{"formula": "hydroxylated monoclinic ZrO2(-111), with 4.5 bridging OH per nm²", "case": "C atom (bonded to 3 H and O) of intact adsorbed MeOH, coverage 0.75 per nm²", "xc": "r2SCAN ΔSCF on r2SCAN+rVV10 geometries", "remark": "its lab check passed, but had no case like this; a bond of the surface opens", "carbon 1s ionisation energy referred to the adsorbate-free surface's vacuum level after calibration against a single measured line [eV]": 291.26}
{"formula": "hydroxylated (-111) surface of monoclinic HfO2 with 2.3 terminal and 2.3 bridging OH groups per nm²", "case": "C atom (bonded to 3 H and Al, and to Hf of the surface; one of 2 alike) of intact adsorbed AlMe3, adsorbate coverage of 0.76 per nm²", "xc": "HSE06 ΔSCF on r2SCAN+rVV10 geometries", "remark": "its lab check passed, but had no case like this", "carbon 1s ionisation energy referred to the adsorbate-free surface's vacuum level after calibration against a single measured line [eV]": 288.18}